DFT results

Task: estimate the RPBE//rev-vdW-DF2 result for the elementary step SiH3CH3* → CH3* + SiH3* on the Si-terminated C54-TiSi2(111) slab bearing 3.7 N(CH3)2 species per nm² (1.36 nm² cell) (remark: the layer rearranges into a higher form than its reference, and a lower one may exist).
Answer: Ea of the reverse step, with the products adsorbed apart as the reference 1.24 eV and apparent activation barrier, referenced to the gas-phase reactant 2.56 eV

Q: What does r²SCAN+rVV10//rev-vdW-DF2 give for the reaction H2* + Cl* → HCl* + H* on Si-terminated PtSi(011) (axes b < a < c) precovered with 6.3 Cl per nm² (1.58 nm² cell) (remark: the same calculation in rev-vdW-DF2 missed its lab check on clean surfaces' barriers; the surface itself rearranges)?
A: The Ea of the reverse step, with the products adsorbed apart as the reference is 0.77 eV.

Task: estimate the r²SCAN+rVV10//rev-vdW-DF2 result for Cl loss from SiH2Cl2* to give SiH2Cl* and Cl* on the Si-terminated (10-12) facet of TaSi2 already carrying 7.9 Br adatoms per nm² (1.53 nm² cell) (remark: the same calculation in rev-vdW-DF2 missed its lab check on clean surfaces' barriers; the surface itself rearranges; the layer rearranges into a lower form than its reference; the layer rearranges into a higher form than its reference, and a lower one may exist; an adsorbed state may be short-lived; the layer has a lower arrangement that the search missed; may include a further rebuilding of the surface; only an estimate, as no saddle converged).
Answer: Ea of the reverse step, with the products adsorbed apart as the reference 1.70 eV

Task: estimate the r²SCAN+rVV10//rev-vdW-DF2 result for the surface reaction Si2H6* → SiH3SiH2* + H* on CsCl-type RuSi (110), Ru/Si-terminated, carrying 14.4 Si per nm² beforehand (0.97 nm² cell) (remark: the same calculation in rev-vdW-DF2 missed its lab check on clean surfaces' barriers; the surface itself rearranges).
Answer: Ea of the reverse step, with the products adsorbed apart as the reference 1.08 eV

Q: What does RPBE//rev-vdW-DF2 give for Si3H8* dissociation to SiH3SiH2SiH2* + H* over Si-precovered, Si-terminated tetragonal WSi2(112) (14.5 adatoms/nm²) (1.24 nm² cell) (remark: the surface itself rearranges; an adsorbed state may be short-lived; the barrier may be far too high, as the path may not begin at the reactant's lowest pose; the search may have missed a lower arrangement of the layer)?
A: The Ea of the reverse step, with the products adsorbed apart as the reference is 1.68 eV.

Q: What does optB88-vdW//rev-vdW-DF2 give for the reaction HCHO* → HCO* + H* on Ru(0001) precovered with 3.1 Me-amd per nm² (1.59 nm² cell, Me-amd: N,N'-dimethylacetamidinate) (remark: the same calculation in rev-vdW-DF2 missed its lab check on clean surfaces' barriers; an adsorbed state may be short-lived)?
A: The Ea of the reverse step, with the products adsorbed apart as the reference is 0.38 eV.

Task: estimate the r²SCAN+rVV10//rev-vdW-DF2 result for the reaction Al(CH3)3* → Al(CH3)2* + CH3* on Al-terminated Al3Ta(110) precovered with 5.7 I per nm² (1.4 nm² cell) (remark: the same calculation in rev-vdW-DF2 missed its lab check on clean surfaces' barriers; an adsorbed state may be short-lived; the layer rearranges into a higher form than its reference, and a lower one may exist; only an estimate, as no saddle converged).
Answer: Ea of the reverse step, with the products adsorbed apart as the reference 0.51 eV

Q: What does RPBE//rev-vdW-DF2 give for NH3* → NH2* + H* on Ir(211) precovered with 14.6 F/nm² (1.09 nm² cell) (remark: the layer rearranges into a lower form than its reference; the layer rearranges into a higher form than its reference, and a lower one may exist; the layer has a lower arrangement that the search missed; the barrier may be too high, as the path starts above the reactants' lowest state; the surface itself rearranges)?
A: The Ea of the reverse step, with the products adsorbed apart as the reference is 1.38 eV.

Task: estimate the r²SCAN+rVV10//rev-vdW-DF2 result for the reaction HCHO* → CH2* + O* on Mo(110) precovered with 2.3 acac per nm² (1.75 nm² cell, acac: acetylacetonate) (remark: the same calculation in rev-vdW-DF2 missed its lab check on clean surfaces' barriers; the layer rearranges into a lower form than its reference; the layer has a lower arrangement that the search missed).
Answer: Ea of the reverse step, with the products adsorbed apart as the reference 2.33 eV

Task: estimate the rev-vdW-DF2 result for the reaction Si2H6* + Cl* → SiH3SiH2* + HCl* on Si-terminated MnP-type RhSi(011) (axes b < a < c) precovered with 8.8 Cl per nm² (1.58 nm² cell) (remark: this method missed its lab check on clean surfaces' barriers; an adsorbed state may be short-lived; DFT didn't follow the whole path).
Answer: Ea of the reverse step, with the products adsorbed apart as the reference 1.04 eV

Q: What does RPBE//rev-vdW-DF2 give for the reaction H2* + F* → HF* + H* on Al/Rh-terminated RhAl(110) precovered with 9.9 F per nm² (1.01 nm² cell) (remark: the surface itself rearranges; the layer rearranges into a lower form than its reference; the layer has a lower arrangement that the search missed; the barrier may be too high, as the path starts above the reactants' lowest state; the search may have missed a lower arrangement of the layer; may include a further rebuilding of the surface; only an estimate, as no saddle converged)?
A: The Ea of the reverse step, with the products adsorbed apart as the reference is 0.88 eV.

Q: What does r²SCAN+rVV10//rev-vdW-DF2 give for the elementary step SiH3Cl* → SiH2Cl* + H* on the Si-terminated (10-12) surface of NbSi2 at a preadsorbed Si coverage of 13.7 nm⁻² (1.53 nm² cell) (remark: the same calculation in rev-vdW-DF2 missed its lab check on clean surfaces' barriers; the surface itself rearranges; the layer has a lower arrangement that the search missed)?
A: The Ea of the reverse step, with the products adsorbed apart as the reference is 1.58 eV.